{"formula": "La3CoGa10", "sg": "Immm", "case": "spin-orbit: if heavy", "xc": "anisotropic Eliashberg theory in r2SCAN", "r2SCAN superconducting critical temperature from the anisotropic Eliashberg equations with any spin–orbit coupling (SOC) correction applied [K]": 0.1}
{"formula": "MgBeTe2", "sg": "I-42d", "xc": "Slack's formula on r2SCAN+rVV10's elastic constants", "phonon thermal conductivity at T = 300 K (Slack model) [W/(m·K)]": 2.88}
{"formula": "Cu2SiSe3", "sg": "Cc", "case": "temperature: 300", "xc": "Boltzmann equation in PET-MAD, on a structure that the potential relaxed and DFT didn't", "average κL at 300 K (MLIP, BTE) [W/(m·K)]": 3.10, "highest principal lattice thermal conductivity at 300 K from the Peierls–Boltzmann equation with a machine-learned force field [W/(m·K)]": 3.60, "smallest principal value of the MLIP-based BTE lattice thermal conductivity tensor at 300 K [W/(m·K)]": 2.61, "ratio of largest to smallest principal lattice thermal conductivity at 300 K from the phonon Boltzmann equation with a machine-learnt potential": 1.38, "mean phonon thermal conductivity κph at 300 K for isotopically pure material (Boltzmann transport, machine-learned force field) [W/(m·K)]": 3.13, "mean relative phonon linewidth at 300 K (BTE, machine-learning potential) [%]": 4.09}
{"formula": "AgCu2AsS4", "sg": "I-42m", "xc": "HSE", "average volume per atom [Å3/atom]": 19.8}
{"formula": "Mg4GeN4", "sg": "P-1", "case": "(010) surface", "xc": "r²SCAN", "surface energy σ [J m-2]": 1.68}
{"formula": "AuSbF6", "sg": "R-3", "xc": "r²SCAN", "theoretical energy band gap [eV]": 1.05}
{"formula": "Zn3Al2S6", "sg": "R3", "xc": "r²SCAN", "E_form [eV/atom]": -1.10}
{"formula": "Ti3GeO8", "sg": "C222", "xc": "Boltzmann equation in r2SCAN", "off-diagonal fraction κOD/κL at 300 K (BTE, r2SCAN) [%]": 6.87, "highest-to-lowest directional ratio of lattice thermal conductivity κl at 300 K obtained by solving the BTE with r2SCAN force constants": 1.46, "300 K lattice thermal conductivity (LTC) in the lowest-κ direction from r2SCAN Boltzmann transport calculations [W/(m·K)]": 8.82, "r2SCAN BTE mode-averaged phonon linewidth normalized by frequency at 300 K [%]": 2.56, "mean κ_lat at T = 300 K obtained by solving the phonon Boltzmann equation with r2SCAN force constants [W/(m·K)]": 11.49, "mean phonon thermal conductivity κph at 300 K and 20 nm grain size calculated with the r2SCAN functional [W/(m·K)]": 5.08}
{"formula": "CuGeAsSe", "sg": "R3m", "xc": "r2SCAN+rVV10", "phonon mean free path at 50% cumulative lattice thermal conductivity at 300 K (BTE, r2SCAN) [nm]": 125.9, "τ_4ph⁻¹/τ_tot⁻¹ for heat-carrying modes (r2SCAN-BTE, T = 300 K) [%]": 14.0}
{"formula": "OsGe", "sg": "P2_13", "case": "(100) face", "xc": "r²SCAN", "surface energy σ [J m-2]": 1.84}
{"formula": "Ba3Sc4O9", "sg": "R-3", "xc": "HSE", "theoretical energy band gap [eV]": 5.09}
{"formula": "CsTlMnCl4", "sg": "P2_1/m", "xc": "r2SCAN+U+rVV10", "shear modulus of elasticity [GPa]": 5, "modulus of elasticity [GPa]": 13}
{"formula": "ZnAlAsS", "sg": "R3m", "case": "temperature: 300", "xc": "HSE", "κL,c (300 K, BTE, HSE06) [W/(m·K)]": 17.82}
{"formula": "AgGaTe2", "sg": "I-42d", "xc": "HSE", "net magnetization [μB/atom]": 0.00}
{"formula": "Bi2CoFeO6", "sg": "P4mm", "xc": "r²SCAN", "average volume per atom [Å3/atom]": 13.1}
{"formula": "BiInTe", "sg": "P-3m1", "xc": "r2SCANh", "average volume per atom [Å3/atom]": 38.0}
{"formula": "SrBi2Te4", "sg": "R-3m", "case": "temperature: 600, bands: hse06, carriers: electrons, doping: 19", "xc": "phonons at Γ and the response to a field (r2SCAN+rVV10)", "static permittivity entered in the AMSET transport calculation": 35.9, "effective polar optical phonon energy ħω_po [meV]": 15}
{"formula": "Ag2MgSiTe4", "sg": "I-42m", "xc": "r2SCANh", "average volume per atom [Å3/atom]": 31.2}
{"formula": "CsGaO2", "sg": "Fd-3m", "xc": "HSE", "theoretical min. direct gap [eV]": 4.79, "bandgap calculated with spin–orbit coupling (SOC) [eV]": 4.79, "density [g cm⁻³]": 5.21, "energy relative to competing phases [meV/atom]": 51}
{"formula": "rhombohedral Ba2BiSbO6", "case": "(10-14) face", "xc": "r²SCAN", "VBM depth below vacuum [eV]": 5.48}
{"formula": "Hg2Zn2TeSe3", "sg": "C2", "xc": "r2SCAN+rVV10", "incompressibility [GPa]": 56}
{"formula": "Li2MgHfS4", "sg": "I-4m2", "xc": "phonons at Γ and the response to a field (r2SCAN+rVV10)", "static permittivity entered in the AMSET transport calculation": 42.6, "effective polar optical phonon energy ħω_po [meV]": 34}
{"formula": "TaSbO5", "sg": "C2/c", "xc": "DD-r2SCANH with spin-orbit coupling", "theoretical energy band gap [eV]": 5.35}
{"formula": "SrGeSe2", "sg": "Pmc2_1", "xc": "r2SCAN+rVV10", "density [g cm⁻³]": 5.12, "energy relative to competing phases [meV/atom]": 42, "cohesive energy per atom [eV/atom]": 4.15}
{"formula": "La6FeSn2", "sg": "P-62m", "case": "wavelength: 633, thickness: 10", "xc": "r²SCAN", "lowest principal plasma energy [eV]": 1.16, "ratio of the second-largest to the largest principal plasma energy": 0.53, "633 nm reflectivity [%]": 56, "LSPR quality factor −ε′/ε″ (λ = 633 nm)": 0.08, "perceptual lightness L*": 79, "a* (+ red, − green)": 2}
{"formula": "NaV(HAsO4)(AsO4)", "sg": "Pc", "xc": "r2SCAN+U", "remark": "the magnetic order is undecided", "net magnetization [μB/atom]": 0.08}
{"formula": "Mg2B2O5", "sg": "P-1", "xc": "HSE", "lattice contribution to the a-axis thermal conductivity at 300 K (HSE06 + BTE) [W/(m·K)]": 10.09, "bb component of the lattice thermal conductivity tensor at 300 K (BTE with HSE06 force constants) [W/(m·K)]": 9.09, "κL,c (300 K, BTE, HSE06) [W/(m·K)]": 8.95, "Λ at κ_cum/κL = 0.5 (HSE06 phonon BTE, 300 K) [nm]": 28.3, "average lattice thermal conductivity without isotope scattering at 300 K from the Boltzmann transport equation using HSE06 [W/(m·K)]": 9.62, "HSE06-BTE ratio of four-phonon to total scattering for heat-conducting modes at T = 300 K [%]": 9.1}
{"formula": "Ba2CePtO6", "sg": "Fm-3m", "xc": "r²SCAN", "lattice thermal conductivity κa at 300 K from r2SCAN BTE calculations [W/(m·K)]": 5.76, "κL along b at 300 K (r2SCAN, phonon BTE) [W/(m·K)]": 5.76, "r2SCAN BTE lattice thermal conductivity along c at 300 K [W/(m·K)]": 5.76, "phonon mean free path at 50% cumulative lattice thermal conductivity at 300 K (BTE, r2SCAN) [nm]": 9.3, "lattice contribution to the thermal conductivity at 300 K (directional average, single isotope per element, r2SCAN + BTE) [W/(m·K)]": 5.80, "τ_4ph⁻¹/τ_tot⁻¹ for heat-carrying modes (r2SCAN-BTE, T = 300 K) [%]": 16.5}
{"formula": "Li5Sn2", "sg": "R-3m", "xc": "r2SCAN+rVV10", "density [g cm⁻³]": 3.62, "energy relative to competing phases [meV/atom]": -1, "cohesive energy per atom [eV/atom]": 2.59, "density of states at the Fermi level [per eV per atom]": 0.15, "measured": "density 3.56 g/cm³"}
{"formula": "MgF2", "sg": "Pa-3", "xc": "r²SCAN", "max. principal κL (300 K, BTE, r2SCAN) [W/(m·K)]": 9.76}
{"formula": "Mg2ZnP2", "sg": "P3m1", "xc": "a model fitted to full electron-phonon transport (PBEsol, on bands fitted to HSE06's, with spin-orbit coupling)", "optimal orientation-averaged p-type S²σ from a model fitted to full e-ph matrix elements [μW/(cm K²)]": 5.8}
{"formula": "LaIr2Ge2", "sg": "P4/nmm", "xc": "r²SCAN", "shear modulus of elasticity [GPa]": 58, "modulus of elasticity [GPa]": 156}